PBE predicts that the tetragonal TiCo₂Al (110) surface [P4/mmm] (t_film = 8.3 Å) has an average nearest-neighbor distance of 2.460 Å, a film thickness t from the outermost nuclear positions of 6.430 Å and a minimum interatomic distance of 2.380 Å.
r²SCAN gives the trigonal NiTeSe (112̄0) surface [P3m1] (t_film = 5.6 Å) an average nearest-neighbor distance of 2.366 Å, a film thickness t from the outermost nuclear positions of 3.889 Å and a minimum interatomic distance of 2.312 Å.
rev-vdW-DF2 gives a sheet of CuSn3O4 [I4mm] (1 layer) an average nearest-neighbor distance of 2.058 Å, a vertical distance between the top and bottom atoms of 2.416 Å and a unit-cell edge length a of 5.385 Å.
PBE predicts that the tetragonal ordered Sn₀.₅Ge₀.₅O₂ (100) surface [P4̄2₁m] (t_film = 9.3 Å) has an average nearest-neighbor distance of 1.915 Å, a film thickness t from the outermost nuclear positions of 9.133 Å and a minimum interatomic distance of 1.822 Å.